Computed values

Crystal, Space group, System, Functional, Remark, CBM effective mass [mₑ]
Ba1 Ca2 Cd1 O8 Si2, "P-3m1, #164", lattice parameters set to BaCa2MgSi2O8 values, PBEsol, -, 0.42
Br5 Cl1 Cs2 Ti1, "I4mm, #107", -, r2SCAN, doubtful, 2.34
K2PdCu2Cl8, C2/m, -, r2SCAN, doubtful, 1.86
Be3 Hg1 Se7 Zn3, "R3m, #160", -, PBEsol, -, 0.13
Al1 Au2 In1 Ti2, "P-4m2, #115", -, WC, doubtful, 0.58
Mo2 O8 Zr1, "C2/m, #12", "ε_[001] = +1.6%, uniaxial", vdW-DF-cx, -, 0.97
Bi1 Ca4 Cl1 Se2, "I4/mmm, #139", -, LDA, doubtful, 0.29
O6 Pb2 Sc1 Ta1, "P4/mmm, #123", -, PBEsol, doubtful, 0.44
Ca4 Hf3 O10, "I4/mmm, #139", -, LAK, -, 0.55
Ba3RhC3N3, P63/m, at 6 GPa, PBEsol, -, 0.71
Hf1 Mo2 O10 Ti1, "P-1, #2", "+2.4% [001] uniaxial strain, lateral dimensions fixed", PBEsol, -, 1.00
KZnSbBr2Cl4, C2, -, HSE06, -, 1.09